Computed values

rhombohedral B2PSb (space group R3m), (11-20) surface, 6.9 Å thin film by r²SCAN => surface energy 1.14 J/m²